N replacing O near the interface of an amorphous Al$_{2}$O$_{3}$ layer on amorphous InGaZnO$_{4}$, 6.5 Å deep in a-InGaZnO$_{4}$, measured from interface 1
functional: TASK
remark: one site in one model; the glass itself may hold the carrier; includes a wider rearrangement of the stack; a lower state of another sort isn't counted; an unsure charge correction; its depth differs with its charge; the same calculation in HSE06 missed its lab check
+7/+5 CTL referenced to the VBM of amorphous InGaZnO$_{4}$: 0.41 eV
+5/+3 CTL referenced to the VBM of amorphous InGaZnO$_{4}$: 0.48 eV

C on O's site with added H near the interface of amorphous SiO2 on amorphous InGaZnO4, 6.4 Å into the amorphous InGaZnO4 from interface 2
functional: HISS
remark: one site in one model; one charge is only metastable; the glass itself may hold the carrier; includes a wider rearrangement of the stack; an unsure charge correction; its depth differs with its charge; the same calculation in HSE06 missed its lab check
+6/+5 CTL referenced to the VBM of amorphous InGaZnO$_{4}$: -0.69 eV
+5/+3 CTL referenced to the VBM of amorphous InGaZnO$_{4}$: 3.69 eV

Ge on Ga's site with added H near the interface of amorphous HfO2 on amorphous InGaZnO4, 2.9 Å into the amorphous InGaZnO4 from interface 1
functional: TASK
remark: one site in one model; one charge is only metastable; the glass itself may hold the carrier; includes a wider rearrangement of the stack; the same calculation in HSE06 missed its lab check
+2/+1 CTL referenced to the VBM of amorphous InGaZnO$_{4}$: 2.73 eV